* amorphous SiO2 slab bearing 4.1 OH per square nanometer of surface, band of the antisymmetric deformation of CH3 bonded to C (2 modes per cell) at the reacting site after the step O-H* + Si(nPr)Cl3 → O-Si(nPr)Cl2* + HCl, computational cell 1.5 nm² in area: PBEsol (remark: not checked against measurements; one small patch, and a learned potential made the glass; the product may have lower forms; rough, from few k-points) in-plane infrared intensity Ix + Iy per cell 12 km/mol
* otherwise H-saturated Si(110) surface, band of the Si-H stretch of SiH bonded to three Si (3 modes per cell) at the reacting site after the step PH3(g) → PH2* + H* (at two bonded surface atoms (bare Si and bare Si)), computational cell 1.3 nm² in area: rev-vdW-DF2 (remark: not checked against measurements; the product may have lower forms) IR intensity per cell with the field normal to the surface 24 km/mol
* β-Si3N4(0001) with 6.0 NH2/nm² and 6.0 NH/nm², band of the rock of NH2 bonded to Si (mixed with the Si-N stretch of NH2 bonded to Si; motion of the slab's own bonds; the higher in wavenumber of 2 such; 6 modes per cell) at the reacting site after the step N-MoF5* + NH3 → N-MoF4(NH2)* + HF (earlier: MoF6 binds at N-H and loses F as HF; one surface proton had also moved), computational cell 1.5 nm² in area: PBEsol (remark: not checked against measurements; the product may have lower forms; less sure, as it couples to atoms that were held) IR intensity per cell with the field normal to the surface 15 km/mol